Calculated properties

[WC] Cd2MgSe3 (space group P3m1, #156), P_Se (next to 4 Cd), 1 out of 12 (remark: doubtful: the moment doesn't fit the electron count, so bands are partly filled on this k-mesh): total spin magnetic moment of the cell = 0.550 Bohr magnetons, maximum local spin moment = 0.095 Bohr magnetons
[DFT-r2SCAN] InGaAl2N4 (space group P-42m), Hg substituting for Al, 1 in 8: total spin magnetic moment of the cell = 0.999 Bohr magnetons, maximum local spin moment = 0.127 Bohr magnetons
[DFT-PBE] Mg2Mn2N (space group P4/mmm, #123), Va_Mn⁰ (10-fold site), supercell size: 30 atoms (remark: not the ground state; doubtful): total spin magnetic moment of the cell = 29.18 Bohr magnetons
[DFT-PBEsol] NaYF4 (space group R-3m), O substituting for F (10-fold site), 6.25% O: total spin magnetic moment of the cell = 1 Bohr magnetons, maximum local spin moment = 0.760 Bohr magnetons
[DFT-PBE] BaO6SrTi2 (space group P4mm, #99), Va_O⁰ (site 1 of 4), supercell size: 30 atoms (remark: doubtful: the moment doesn't fit the electron count, so bands are partly filled on this k-mesh): total spin magnetic moment of the cell = 1.407 Bohr magnetons, maximum local spin moment = 0.155 Bohr magnetons
[DFT-PBE] HInO2 (space group Pmn21, #31), Va_H⁰, supercell size: 32 atoms: total spin magnetic moment of the cell = 1 Bohr magnetons, maximum local spin moment = 0.492 Bohr magnetons
[DFT-PBEsol] AsIn3P2 (space group P3m1, #156), Va_P⁰ (site 1 of 2), supercell size: 24 atoms (remark: doubtful: the moment doesn't fit the electron count, so bands are partly filled on this k-mesh): total spin magnetic moment of the cell = 0.776 Bohr magnetons, maximum local spin moment = 0.038 Bohr magnetons
[DFT-PBE] InAl3P2As2 (space group Pm), Sn substituting for P (next to 3 Al and 1 In), under +2.4% of biaxial strain in the (001) plane ({0001} on the underlying hexagonal axes), 1 in 8 (remark: doubtful: the moment doesn't fit the electron count, so bands are partly filled on this k-mesh): total spin magnetic moment of the cell = 0.576 Bohr magnetons, maximum local spin moment = 0.104 Bohr magnetons
[DFT-HSE06] 3R-CuLaO2, La_Cu⁰, supercell size: 32 atoms (remark: doubtful): total spin magnetic moment of the cell = 0.500 Bohr magnetons, maximum local spin moment = 0.035 Bohr magnetons
[DFT-PBEsol] MnN2O6 (space group Pa-3, #205), Ag_Mn, 1 out of 4: total spin magnetic moment of the cell = 14 Bohr magnetons, maximum local spin moment = 4.273 Bohr magnetons
[DFT (LDA)] Mo4S7Se (space group P3m1, #156), As_S (site 3 of 7), x_As = 14.3% (remark: doubtful): total spin magnetic moment of the cell = 0.000 Bohr magnetons, maximum local spin moment = 0.000 Bohr magnetons
[DFT-PBE] GePt2SiTi2 (space group R3m, #160), Ti_Pt⁰ (next to 3 Ge, 1 Si and 4 Ti), supercell size: 24 atoms: total spin magnetic moment of the cell = 3.999 Bohr magnetons, maximum local spin moment = 1.035 Bohr magnetons
[r2SCAN+D3(BJ)] Al4SSe3 (space group Cm, #8), Al_S⁰, supercell size: 32 atoms: total spin magnetic moment of the cell = 0.998 Bohr magnetons, maximum local spin moment = 0.076 Bohr magnetons
[PW91] low quartz (O2Si), N_O, 1 out of 18: total spin magnetic moment of the cell = 1 Bohr magnetons, maximum local spin moment = 0.715 Bohr magnetons
[DFT (LDA)] GaIn3Se4 (space group P3m1, #156), Va_Ga⁰, supercell size: 32 atoms (remark: doubtful: the moment doesn't fit the electron count, so bands are partly filled on this k-mesh): total spin magnetic moment of the cell = 0.550 Bohr magnetons, maximum local spin moment = 0.071 Bohr magnetons
[vdW-DF2] Ga2InO6Sc (space group R3, #146), Pb_In, 1 out of 4: total spin magnetic moment of the cell = 0.946 Bohr magnetons, maximum local spin moment = 0.208 Bohr magnetons